| Crystal | Symmetry | Theory | Total magnetic moment per atom [μB per atom] |
|---|---|---|---|
| PaPd2Sn | Fm-3m, No. 225 | r2SCAN meta-GGA | 0.2 |
| ThNCl | P4/nmm | vdW-DF-cx | 0.0 |
| cubic Br3CsSn | Pm-3m, No. 221 | r²SCAN+rVV10 | 0.0 |
| M'-type O4TaY | - | r2SCAN meta-GGA | 0.0 |
| KPbF3 | R3c | r2SCAN meta-GGA | 0.0 |
| CRu3Zr | Pm-3m, No. 221 | r2SCAN meta-GGA | 0.0 |
| ClLaN | C2/m, No. 12 | r²SCAN+rVV10 | 0.0 |
| Au2Ca2Pb | P4/mbm, No. 127 | DFT (PBE) | 0.0 |
| AsCuPTh | P4/nmm, No. 129 | r2SCAN meta-GGA | 0.0 |
| LaOPRu | P4/nmm, No. 129 | r2SCAN meta-GGA | 0.0 |
| NaBaSb | P4/nmm | r2SCAN meta-GGA | 0.0 |
| B6Mo2Ti | R-3m, No. 166 | r2SCAN meta-GGA | 0.0 |